DFT results

DFT (r2SCAN) gives La8AuZn2 (C2/m) a La 5d orbital occupancy per atom of 2.4, a La 5d-band center vs. EF (occupied states) of -1.12 eV, a La 4f orbital occupancy per atom of 0.1, a La 4f-band center vs. EF (occupied states) of -0.81 eV, an Au 5d orbital occupancy per atom of 9.5 and an Au 5d-band center vs. EF (occupied states) of -5.02 eV.
DFT (r2SCAN) gives Ba2SrPt4Sn3 (P-4m2) a Sn 5p orbital occupancy per atom of 3.1 and a Sn 5p-band center vs. EF (occupied states) of -2.87 eV.
DFT (r2SCAN) gives Rh4CuZn5 (P4/mmm) a Rh 4d orbital occupancy per atom of 8.7, a Rh 4d-band center vs. EF (occupied states) of -2.03 eV, a Cu 3d orbital occupancy per atom of 9.8, a Cu 3d-band center vs. EF (occupied states) of -3.37 eV, a Zn 3d orbital occupancy per atom of 10 and a Zn 3d-band center vs. EF (occupied states) of -6.95 eV.
DFT (r2SCAN) predicts that La5FePb3 (P63/mcm) has a La 5d orbital occupancy per atom of 2.1, a La 5d-band center vs. EF (occupied states) of -1.42 eV, a La 4f orbital occupancy per atom of 0.1, a La 4f-band center vs. EF (occupied states) of -1.01 eV, a Fe 3d orbital occupancy per atom of 6.8 and a Fe 3d-band center vs. EF (occupied states) of -1.85 eV.
DFT (r2SCAN) gives CaMn4Al8 (I4/mmm) a Mn 3d orbital occupancy per atom of 5.8, a Mn 3d-band center vs. EF (occupied states) of -2.47 eV, an Al 3p orbital occupancy per atom of 2.4 and an Al 3p-band center vs. EF (occupied states) of -3.49 eV.
r2SCAN+rVV10 predicts that RbIn3S5 (P2/m) has a Rb 4p orbital occupancy per atom of 6.0, an occupied Rb 4p band centre relative to the VBM of -10.34 eV, an In 5s orbital occupancy per atom of 0.9, an occupied In 5s band centre relative to the VBM of -5.83 eV, an In 5p orbital occupancy per atom of 1.5 and a S 3p orbital occupancy per atom of 4.7.
r2SCAN+U predicts that BaCoTaO5 (C2/c) has an O 2p orbital occupancy per atom of 5.1 and an occupied O 2p band centre relative to the VBM of -2.45 eV.
DFT (r2SCAN) predicts that ThRuIn (C2/m) has a Th 6d orbital occupancy per atom of 2.6, a Th 6d-band center vs. EF (occupied states) of -2.53 eV, a Th 5f orbital occupancy per atom of 0.6, a Th 5f-band center vs. EF (occupied states) of -1.73 eV, a Ru 4d orbital occupancy per atom of 7.3 and a Ru 4d-band center vs. EF (occupied states) of -2.34 eV.